DFT results

[PBE] trigonal ordered In0.5Ga0.5N (P3m1) (remark: doubtful: the gap is so narrow that the bands may be inverted): hole mass (harmonic mean over directions) = 0.095 m_e
[PBE+D3] Na2SO4-V (remark: doubtful): hole mass (harmonic mean over directions) = 4.137 m_e
[PBE] monoclinic ordered Cd0.25Zn0.75Te (Cm), external pressure of 12 GPa: hole mass (harmonic mean over directions) = 0.213 m_e
[r2SCAN] CaGeSn2O6 (P4/mmm) (remark: doubtful): hole mass (harmonic mean over directions) = 1.187 m_e
[PBE+D3(BJ)] orthorhombic ordered W0.25Mo0.75S2 (Imm2), +3% (010) biaxial strain, out-of-plane dimension fixed: hole mass (harmonic mean over directions) = 0.625 m_e, energy relative to the unstrained cell = 25.89 meV/atom, mean in-plane stress, positive in tension = 7.766 GPa
[PBE] monoclinic PbCd5S6 (Cm) (remark: doubtful): hole mass (harmonic mean over directions) = 1.501 m_e
[rSCAN] lonsdaleite (C) (P63/mmc), at 8 GPa: hole mass (harmonic mean over directions) = 0.426 m_e [lab value: C (diamond, Fd-3m): hole mass 1.1 m_e (single crystal, 1e+16 carriers per cm³, 300 K, type IIb, p-type, optical)]
[rSCAN] orthorhombic Zn2Mg5Se7 (Immm) (remark: doubtful): hole mass (harmonic mean over directions) = 0.528 m_e
[GLLB-SC] tetragonal AlGaCu2Se4 (I-4): hole mass (harmonic mean over directions) = 0.307 m_e
[LDA] monoclinic TaScO4 (Pc): hole mass (harmonic mean over directions) = 3.289 m_e
[r2SCAN] cubic ScK2BO4 (F-43m) (remark: doubtful): hole mass (harmonic mean over directions) = 1.715 m_e
[PBEsol] orthorhombic Zn2MgTe3 (Imm2), under biaxial strain of +3% in the (001) plane: hole mass (harmonic mean over directions) = 0.239 m_e, energy relative to the unstrained cell = 8.254 meV/atom, mean in-plane stress, positive in tension = 1.442 GPa
[PBE+D3(BJ)] InGaAl2O6 (R3), -1% biaxial strain in the (10-10) plane (remark: doubtful): hole mass (harmonic mean over directions) = 1.894 m_e
[AM05] cubic Ga4CdMgO8 (F-43m), under uniaxial strain of -1% in the [110] direction (remark: doubtful): hole mass (harmonic mean over directions) = 2.946 m_e
[LDA] rhombohedral ordered CdS0.6Se0.4 (R3m), +3% (0001) biaxial strain, out-of-plane dimension fixed: hole mass (harmonic mean over directions) = 0.157 m_e, energy relative to the unstrained cell = 18.69 meV/atom, mean in-plane stress, positive in tension = 3.661 GPa
[PBE+D3(BJ)] B2NP (P-6m2), at 2 GPa: hole mass (harmonic mean over directions) = 0.095 m_e
[PBE] monoclinic GeSi2N4 (Pm), under biaxial strain of +3% in the (001) plane: hole mass (harmonic mean over directions) = 1.143 m_e, mean in-plane stress, positive in tension = 11.41 GPa
[GLLB-SC] AlScTa2O8 (P2), +3% uniaxial strain along [001]: hole mass (harmonic mean over directions) = 2.547 m_e
[LDA] monoclinic Ge4SSe2Te (Pm), under uniaxial strain of +4.5% in the [001] direction (remark: doubtful): hole mass (harmonic mean over directions) = 0.651 m_e
[PBEsol] orthorhombic Al2GaN3 (Immm), under uniaxial strain of -0.8% in the [100] direction: hole mass (harmonic mean over directions) = 0.703 m_e, energy relative to the unstrained cell = 0.895 meV/atom, uniaxial stress, positive in tension = -4.015 GPa
[r2SCAN] GaTe, freestanding sheet, in-plane εxx = εyy = +2%: hole mass (harmonic mean over directions) = 1.465 m_e, energy relative to the unstrained cell = 6.974 meV/atom, mean in-plane stress, positive in tension = 1.502 N/m
[rev-vdW-DF2] Y2InN3 (Immm) (remark: doubtful): hole mass (harmonic mean over directions) = 0.615 m_e
[r2SCAN] monoclinic ordered In0.25Al0.75N (Cm), under uniaxial strain of +3% in the [010] direction: hole mass (harmonic mean over directions) = 1.157 m_e, energy relative to the unstrained cell = 8.614 meV/atom, uniaxial stress, positive in tension = 7.941 GPa
[LDA] MoSSe (P63mc), +1.6% uniaxial strain along [1-100], other dimensions held: hole mass (harmonic mean over directions) = 0.768 m_e, energy relative to the unstrained cell = 2.749 meV/atom, uniaxial stress, positive in tension = 3.342 GPa